{"formula": "alpha-quartz SiO2", "sg": "P3221", "case": "C on O's site next to interstitial Na, charge -1, atom: Na with 5 O at 2.14 to 2.61 Å and 1 Si at 2.74 Å, part of the defect", "xc": "r2SCAN meta-GGA", "ground-state partial charge on sodium from Bader analysis [e]": 0.87}
{"formula": "a 5-atom Ag cluster on bare cubic TaN(100), distorted", "case": "lowest flat-lying form", "xc": "DFT (PBEsol)", "remark": "a soft, vacancy-free slab, unlike the real crystal", "d_min(Ag-Ag) in the cluster [Å]": 2.67, "shortest interatomic distance to N in the surface [Å]": 2.53, "net Bader charge of the cluster [e]": -0.82, "μ_spin(cluster), Hirshfeld [μB]": 0.0, "cluster–support adhesion energy, E_adh (gas-phase cluster fixed in the adsorbed geometry as reference, positive for binding) [eV]": 5.64}
{"formula": "Pd lattice-matched in-plane to an Pt(110) substrate", "xc": "RPBE", "remark": "the same calculation in r2SCAN+rVV10 missed its lab check on wetting; this method wrongly makes the bulk metal magnetic", "formation energy per atom of monolayer 1 relative to the unstrained bulk metal (negative = wetting) [eV]": -0.27, "layer 2 addition energy per atom, relative to the equilibrium bulk metal [eV]": 0.01, "layer 3 addition energy per atom, relative to the equilibrium bulk metal [eV]": 0.03, "change in surface free energy from the first ML at 0 K, with the metal chemical potential set to the bulk metal [J/m2]": -0.39}
{"formula": "hexagonal boron nitride", "case": "interstitial carbon atom, chemical potentials referenced to the elemental phases", "xc": "rev-vdW-DF2 with HSE06 band edges", "remark": "a lower state may be missing; not checked against measurements", "defect formation energy E^f for a mid-gap Fermi level [eV]": 6.53, "thermodynamically stable charge state at EF = E_VBM + Eg/2 [e]": -1}